DFT results

Cu2O (Pn-3m), +3% shear strain between [110] and [001] by DFT-HSE06 (remark: without LO-TO splitting) -> highest phonon wavenumber at q = 0 (without LO–TO splitting) 630 1/cm [observed: unstrained Cu2O (Pn-3m): highest zone-centre phonon = 79 meV, or 637 cm⁻¹ (Γ4- (Γ15-) mode)]